FeIn$_3$ (P4$_2$/mnm) | PET-OMat-S (machine-learned potential) | G$_{VRH}$: 39.82 GPa | Hill-averaged Young's modulus: 101.8 GPa | C$_{11}$: 123.0 GPa | C$_{12}$: 51.49 GPa | C$_{13}$: 59.99 GPa | C$_{33}$: 99.41 GPa
Ca$_2$Pd$_3$Sb$_2$ (C2/m) | PET-MAD-S 1.6 (machine-learned potential) | G$_{VRH}$: 28.06 GPa | Hill-averaged Young's modulus: 74.98 GPa | polycrystalline Poisson's ratio ν (Hill average): 0.336 | longitudinal sound velocity v$_l$ (polycrystalline): 4.021 km/s | transverse elastic wave velocity in the polycrystal: 1.997 km/s | elastic-constant Debye temperature T$_D$: 239.3 K
FeCoPt4Ni6 (Immm) | PET-OMat-S (machine-learned potential) | G$_{VRH}$: 88.66 GPa | Hill-averaged Young's modulus: 227.6 GPa | highest zone-center phonon frequency of the computed cell: 247.1 cm^-1 | ΔH$_{mix}$ relative to FePt$_5$Ni$_6$ (Immm) and FeCo$_5$Ni$_6$ (Immm): -14.89 meV/atom | polycrystalline Poisson's ratio ν (Hill average): 0.283 | longitudinal sound velocity v$_l$ (polycrystalline): 4.635 km/s
La$_3$Au$_3$AsP$_2$H$_3$ (R3) | PET-OMat-S+D3(BJ) (machine-learned potential) | G$_{VRH}$: 48.30 GPa | Hill-averaged Young's modulus: 122.8 GPa | highest zone-center phonon frequency of the computed cell: 1185 cm^-1 | ΔH$_{mix}$ relative to LaAuAsH (P3m1) and LaAuPH (P3m1): -2.300 meV/atom | polycrystalline Poisson's ratio ν (Hill average): 0.271 | longitudinal sound velocity v$_l$ (polycrystalline): 4.114 km/s
Zr$_6$C$_2$N$_3$O (C2/m) | MACE-MPA-0 (machine-learned potential) | G$_{VRH}$: 142.8 GPa | Hill-averaged Young's modulus: 359.2 GPa | highest zone-center phonon frequency of the computed cell: 553.8 cm^-1 | ΔH$_{mix}$ relative to Zr$_6$C$_5$O (C2/m) and Zr$_6$N$_5$O (C2/m): -52.57 meV/atom | polycrystalline Poisson's ratio ν (Hill average): 0.258 | longitudinal sound velocity v$_l$ (polycrystalline): 7.915 km/s
InAl3P2Sb2 (C2) | PET-OMAD-S (machine-learned potential) | G$_{VRH}$: 30.62 GPa | Hill-averaged Young's modulus: 78.82 GPa | highest zone-center phonon frequency of the computed cell: 418.5 cm^-1 | polycrystalline Poisson's ratio ν (Hill average): 0.287 | hardness (Vickers, empirical estimate): 4.624 GPa | longitudinal sound velocity v$_l$ (polycrystalline): 5.009 km/s
Ti6VRh5 (Cmmm) | MACE-MPA-0 (machine-learned potential) | G$_{VRH}$: 55.09 GPa | Hill-averaged Young's modulus: 149.9 GPa | polycrystalline Poisson's ratio ν (Hill average): 0.360 | longitudinal sound velocity v$_l$ (polycrystalline): 5.640 km/s | transverse elastic wave velocity in the polycrystal: 2.634 km/s | elastic-constant Debye temperature T$_D$: 359.1 K
Be$_4$CdZn$_3$Te$_8$ (P3m1) | SG4 | G$_{VRH}$: 26.56 GPa | Hill-averaged Young's modulus: 68.23 GPa | C$_{11}$: 87.48 GPa | C$_{12}$: 34.82 GPa
Mg$_2$Cd$_3$S$_4$Se (R3m) | DFT-PBEsol | G$_{VRH}$: 17.02 GPa | Hill-averaged Young's modulus: 46.46 GPa | C$_{11}$: 86.35 GPa | C$_{12}$: 45.95 GPa
Zn$_3$CdHg$_4$Te$_8$ (Cm) | Stillinger-Weber (force field) | G$_{VRH}$: 17.44 GPa | Hill-averaged Young's modulus: 46.57 GPa | highest zone-center phonon frequency of the computed cell: 265.2 cm^-1 | ΔH$_{mix}$ relative to CdHgTe$_2$ (P3m1) and ZnHgTe$_2$ (P3m1): 1.738 meV/atom | polycrystalline Poisson's ratio ν (Hill average): 0.335 | longitudinal sound velocity v$_l$ (polycrystalline): 3.169 km/s
SrCu$_2$SiS$_4$ (I$\bar{4}$2m) | DFT-PBEsol | G$_{VRH}$: 21.72 GPa | Hill-averaged Young's modulus: 58.71 GPa | C$_{11}$: 118.3 GPa | C$_{12}$: 77.88 GPa | C$_{13}$: 58.37 GPa
La$_2$Ir$_3$Hg (R$\bar{3}$m) | PET-MAD-S 1.6 (machine-learned potential) | G$_{VRH}$: 38.84 GPa | Hill-averaged Young's modulus: 106.5 GPa | C$_{11}$: 207.1 GPa | C$_{12}$: 85.39 GPa | C$_{13}$: 113.8 GPa | C$_{33}$: 196.8 GPa